Computed values

Al2Pt in Fm-3m, #225 (fluorite-type structure, in hydrostatic tension) was studied in r2SCAN meta-GGA (remark: past the first instability in r2SCAN), where its volume change (at 12% mean linear strain) equals 40.5 %, its volume change (at 14% mean linear strain) equals 48.2 %, its volume change (at 16% mean linear strain) equals 56.1 % and its volume change (at 18% mean linear strain) equals 64.3 %.
Within RPBE//rev-vdW-DF2, MoCl5* → MoCl4* + Cl* on Mo-precovered, Si-terminated Mo3Si(110) (17.7 Mo/nm²) (1.35 nm² cell) (remark: a reactant or product has no intact minimum; further bonds break past the saddle) is found to have an energy of the transition state relative to the gas-phase reactant of -5.93 eV.
Within rev-vdW-DF2, an ordered monolayer of the alkyne C10H18 (R-C≡CH → RCC* + ½ H2, R = octyl) on bare Ni(111) (3.85 molecules per nm², 1 per cell) (remark: not checked against measurements; uncertain by about 0.2 μB) is found to have a change in the ferromagnetic slab's spin moment on coating of -1.3 μB per molecule.
an O dangling bond (backed by one Si) with added H near the interface of SiO2 on Si(111) (model 2) (0.7 Å into the amorphous SiO2 from interface 2) was studied in r2SCAN meta-GGA (remark: one site in one model; shallow levels aren't counted; a lower structure may be missing), where its stable charge across the gap of Si equals 0.00 e.